formula & space group & system & theory & ΔHf [eV/atom] \\
\hline
PdHfSi & Pnma, No. 62 & - & SevenNet-0 (machine-learned potential) & -0.96 \\
PtSn2Hf2Se10 & Cm, No. 8 & free-standing 2D crystal, 1L nanosheet & r2SCAN+rVV10 & -0.79 \\
SnGe4SiN8 & F-43m, No. 216 & - & PBEsol+D3(BJ) & -0.30 \\
Al4In4N2As3P3 & Cm, No. 8 & - & DFT (PBEsol) & -0.28 \\